When tetragonal YMgCa2 (space group P4mm) is calculated with DFT-r2SCAN, the density of states within about 0.2 eV of the Fermi level is 1.297 states/eV per atom, the mean Fermi velocity is 2.401 10⁵ m/s, the Drude plasma energy (mean over directions) is 2.960 eV, the Drude plasma energy (in the basal plane) is 2.925 eV, the Drude plasma energy (along c) is 3.029 eV and the resistivity times mean free path, ρλ (mean over directions) is 18.95 10⁻¹⁶ Ω m².

When SrO4 (space group P2/m) is calculated with r2SCAN+D3(BJ) (remark: without LO-TO splitting), the top optical phonon is 1407 cm⁻¹.

We ran DFT (LDA) on tetragonal Ga3AgP2Se2 (space group P-4m2) and found that its hole mass (harmonic mean over directions) is 0.184 m_e.

When Ta2V3W (space group R-3m) is calculated with DFT-PBEsol, the elastic constant C33 is 362.9 GPa, the elastic constant C44 is 94.24 GPa, the Drude plasma energy (mean over directions) is 3.360 eV, the Drude plasma energy (in the basal plane) is 3.138 eV, the Drude plasma energy (along c) is 3.766 eV and the resistivity times mean free path, ρλ (mean over directions) is 21.95 10⁻¹⁶ Ω m².

We ran DFT-r2SCAN on Pd2AgZn6 (space group P-62m) and found that its resistivity from phonons at 300 K (in the basal plane) is 8.870 μΩ cm, its resistivity from phonons at 300 K (along c) is 16.75 μΩ cm, its electron-phonon coupling constant λ is 0.467 and its electrons' mean free path at 300 K is 10.43 nm.

We ran MS0 on Sn6SiC (space group P3m1) and found that its density of states within about 0.2 eV of the Fermi level is 0.258 states/eV per atom.

When monoclinic InKRb2Br4 (space group P2/m) (+1% axial strain in the [001] direction) is calculated with DFT-PBEsol, the lowest optical phonon at the zone centre (negative if imaginary) is 28.68 cm⁻¹, the mean electronic relative permittivity is 3.191 and the long-wavelength refractive index (mean over directions) is 1.786.

When hexagonal Al3NiPtCuZr3 (space group P-6) is calculated with DFT-PBEsol, the energy of formation is -0.73 eV per atom.

We ran PET-OMAD-S (machine-learned potential) on orthorhombic Ag2K (space group Imma) (constrained to the KIn2 lattice) and found that its lowest optical phonon at the zone centre (negative if imaginary) is -35.34 cm⁻¹.

We ran HISS on cubic PtNiTa6 (space group Pm-3) (remark: doubtful: the average over energy may be far from the value at the Fermi level itself, and can even change the other way) and found that its density of states within about 0.4 eV of the Fermi level is 0.704 states/eV per atom.

When monoclinic Al4GaBP6 (space group Cm) is calculated with r2SCAN+D3(BJ), the mean electronic relative permittivity is 8.334 and the long-wavelength refractive index (mean over directions) is 2.887.

We ran DD-r2SCANH on tetragonal indium antimonate (InSbO4) (space group I-4) and found that its computed smallest direct gap is 6.138 eV.

When tetragonal Na2Li2SeTe (space group P4mm) is calculated with DFT-HSE06, the computed band gap is 2.09 eV.

We ran DFT (LDA) on hexagonal TiZrAs2 (space group P-6m2) and found that its density of states within about 0.2 eV of the Fermi level is 0.407 states/eV per atom.

We ran SOGGA11 on tetragonal SnCdLiNaTe4 (space group I-4) (remark: doubtful: the cell and its end members may not have kept one structure) and found that its energy of mixing from Na2CdSnTe4 and Li2CdSnTe4 in the I-4 structure is 3.226 meV/atom.

We ran DFT-r2SCAN on ScZrV2Sb2 (space group I4mm) and found that its lattice constant a is 3.979 Å, its lattice constant c is 14.73 Å, its density is 6.858 g/cm³ and its mean distance to the nearest neighbour is 2.799 Å.